formula  space group  system  theory  remark  result
CdO6Sr2U  #225  -  GGA-PBEsol  -  minimum optical phonon frequency ω_min at the Γ point (imaginary modes negative) -206.2 cm-1
Cu2NiSn3  Cmmm  -  PET-OMat-S (machine-learned potential)  -  minimum optical phonon frequency ω_min at the Γ point (imaginary modes negative) 58.18 cm-1
Cl4Rb2Sn  #12  -  PET-OMat-S (machine-learned potential)  doubtful: it relaxed to a cell whose proportions differ from the given one's by over 8%  minimum optical phonon frequency ω_min at the Γ point (imaginary modes negative) -25.38 cm-1
CsH3Cd2S2O10  C2/m  -  GGA-PBEsol  -  minimum optical phonon frequency ω_min at the Γ point (imaginary modes negative) -38.26 cm-1; average ε∞ 2.884; mean long-wavelength refractive index 1.698
Ga2TeSe  P63mc  -0.8% biaxial strain in the (0001) plane  PET-OMat-S+D3(BJ) (machine-learned potential)  -  minimum optical phonon frequency ω_min at the Γ point (imaginary modes negative) 17.32 cm-1
Ga2STe  #123  -  GGA-PBEsol  -  minimum optical phonon frequency ω_min at the Γ point (imaginary modes negative) -126.3 cm-1
Ca2Pt9Sr  #166  -  MACE-MPA-0 (machine-learned potential)  -  minimum optical phonon frequency ω_min at the Γ point (imaginary modes negative) 52.07 cm-1
Mg3Au2Zn  Cmmm  -  SevenNet-l3i5 (machine-learned potential)  -  minimum optical phonon frequency ω_min at the Γ point (imaginary modes negative) -27.53 cm-1
IrRhTa6  #200  -  GGA-PBEsol  -  minimum optical phonon frequency ω_min at the Γ point (imaginary modes negative) 91.82 cm-1
SrHfPb2O6  P4mm  -  SevenNet-l3i5 (machine-learned potential)  -  minimum optical phonon frequency ω_min at the Γ point (imaginary modes negative) -72.73 cm-1
Ba2Pd6SiAs  R-3m  -  PET-OMat-S (machine-learned potential)  -  minimum optical phonon frequency ω_min at the Γ point (imaginary modes negative) 49.41 cm-1
Na2YBiTe4  P2/m  -  MACE-MPA-0 (machine-learned potential)  -  minimum optical phonon frequency ω_min at the Γ point (imaginary modes negative) 37.12 cm-1
Fe2Mn  #71  -  GGA-PBEsol  not the ground state; doubtful  minimum optical phonon frequency ω_min at the Γ point (imaginary modes negative) 181.7 cm-1
Ag5Au3  #10  -  HSE  -  minimum optical phonon frequency ω_min at the Γ point (imaginary modes negative) 55.88 cm-1
AlMo3  #71  -  EAM (force field)  -  minimum optical phonon frequency ω_min at the Γ point (imaginary modes negative) 137.1 cm-1
AlCu2Pt2  #166  -  PET-OMat-S (machine-learned potential)  -  minimum optical phonon frequency ω_min at the Γ point (imaginary modes negative) 50.96 cm-1
CdPd2Pt5  #139  -  MACE-MPA-0 (machine-learned potential)  -  minimum optical phonon frequency ω_min at the Γ point (imaginary modes negative) 70.16 cm-1
KMgAsO4  I-4  -  r²SCAN  -  minimum optical phonon frequency ω_min at the Γ point (imaginary modes negative) 83.53 cm-1
AlB2-type TaB2  P6/mmm  +3.6% uniaxial strain along [11-20]  GGA-PBEsol  -  minimum optical phonon frequency ω_min at the Γ point (imaginary modes negative) 364.2 cm-1
Ge3Si  #11  (001) in-plane biaxial strain of -2%  r²SCAN  -  minimum optical phonon frequency ω_min at the Γ point (imaginary modes negative) 42.94 cm-1
Cu3Mg  #221  -  DFT-LDA  -  minimum optical phonon frequency ω_min at the Γ point (imaginary modes negative) 184.3 cm-1
CO2  R-3c  at 1 GPa  r2SCAN+D3(BJ)  -  minimum optical phonon frequency ω_min at the Γ point (imaginary modes negative) 38.24 cm-1
NaC9H7O7  #2  -  r2SCAN+D3(BJ)  -  minimum optical phonon frequency ω_min at the Γ point (imaginary modes negative) 57.15 cm-1; average ε∞ 2.680; mean long-wavelength refractive index 1.637
Pb4S3Se2Zn  #139  -  GGA-PBEsol  -  minimum optical phonon frequency ω_min at the Γ point (imaginary modes negative) -146.1 cm-1